Calculated properties

Task: estimate the PBEsol on HSE06 geometries result for Sr on Hf's site in HfO2 (space group Pca21) (charge -1, spin 1/2, about C1 symmetry, nucleus: Hf with 7 O at 2.01 to 2.32 Å, 2.08 Å from the atom with the most spin) (remark: this charge is never the stable one; the electron may be partly the host's own; the isotropic part lacks core polarization).
Answer: isotropic hyperfine coupling constant of ¹⁷⁷Hf -16.9 MHz and ¹⁷⁷Hf anisotropic hyperfine parameter b (A∥ = a + 2b) -0.73 MHz